## AlH(CH₃) on N(CH₃)₂-covered, Al-terminated Al₃Ta(110) (N(CH₃)₂ coverage 3.6 nm⁻²), 1.4 nm² of surface per periodic cell
rev-vdW-DF2 results
remark: an adsorbed state may be short-lived
shortest Al-Al bond length at the adsorbate/surface interface: 2.66 Å
d_min(Al–Ta), adsorbate Al to surface Ta: 2.84 Å
d_min(H–Al), adsorbate H to surface Al: 1.73 Å
intramolecular Al–C bond length of the adsorbed species: 2.02 Å
intramolecular C–H bond length of the adsorbed species: 1.10 Å
intramolecular Al–H bond length of the adsorbed species: 1.81 Å

## Al(CH₃)₃ on PF₃-covered, Al-terminated RuAl(100) (PF₃ coverage 1.9 nm⁻²), 1.07 nm² of surface per periodic cell
rev-vdW-DF2 results
remark: an adsorbed state may be short-lived
shortest Al-Al bond length at the adsorbate/surface interface: 2.62 Å
d_min(Al–Ru), adsorbate Al to surface Ru: 2.64 Å
d_min(C–Al), adsorbate C to surface Al: 2.18 Å
max. Al-C bond length (adsorbate): 2.20 Å

## Al(C2H5)2Cp adsorbed on Al-terminated D023-ZrAl3(110)
rev-vdW-DF2 results
remark: some starts fell apart, so it may be short-lived
shortest Al-Al bond length at the adsorbate/surface interface: 2.72 Å
d_min(Al–Zr), adsorbate Al to surface Zr: 2.99 Å
d_min(C–Al), adsorbate C to surface Al: 2.44 Å
max. Al-C bond length (adsorbate): 2.18 Å
longest C-C bond length in the adsorbate: 1.54 Å

## atomic Al adsorbed on Al-terminated γ-TiAl(110) precovered with 15.3 Al per nm², 1.37 nm² of surface per periodic cell
rev-vdW-DF2 results
shortest Al-Al bond length at the adsorbate/surface interface: 2.69 Å

## AlClF adsorbed on Al-terminated NiAl(100)
rev-vdW-DF2 results
shortest Al-Al bond length at the adsorbate/surface interface: 2.69 Å
d_min(F–Al), adsorbate F to surface Al: 1.83 Å
intramolecular Al–Cl bond length of the adsorbed species: 2.12 Å
intramolecular Al–F bond length of the adsorbed species: 1.88 Å